Si incorporated on the Sb sublattice in SnSbTe3 [P21/m, monoclinic] (1 in every 8 substituted) was studied in PET-OMAD-S (machine-learned potential) (remark: doubtful: it includes the strain energy of another functional's geometry), where its ΔE_sub equals 0.50 eV.
Zr substituting for Hf (site 3 of 3) in Hf3NbMo2N6 [R3] (1 in 12) was studied in r2SCAN (remark: doubtful), where its ΔE_sub equals 0.01 eV.
Within r2SCAN, Si incorporated on the C sublattice (next to 3 Ta and 3 V) in TaNbVC2 [R3m, rhombohedral] (1 in every 14 substituted) is found to have a ΔE_sub of 3.16 eV.
W substituting for V in TaNb2VN4 [P-6m2] (1 in 4) was studied in LDA (remark: doubtful: it includes the strain energy of another functional's geometry), where its ΔE_sub equals 1.13 eV.
Within r2SCAN, Si incorporated on the Ga sublattice in Mn3GaC [R-3m, rhombohedral] (1 in every 7 substituted) is found to have a ΔE_sub of 0.62 eV.
Within PET-OMat-S (machine-learned potential), Sb incorporated on the Te sublattice (next to 2 Cd and 2 Zn) in CdZn3Se2Te2 [Amm2, orthorhombic] (1 in every 8 substituted) is found to have a ΔE_sub of 1.45 eV.
Within PET-MAD-S 1.6+D3(BJ) (machine-learned potential), Te incorporated on the Se sublattice (site 7 of 8) in HfZr2TiSe8 [P3m1, trigonal] (1 in every 32 substituted) is found to have a ΔE_sub of 0.84 eV.
Within HSE06, Pb incorporated on the Sn sublattice (site 2 of 3) in La4GaSn3 [Pmm2, orthorhombic] (1 in every 12 substituted) is found to have a ΔE_sub of 0.35 eV.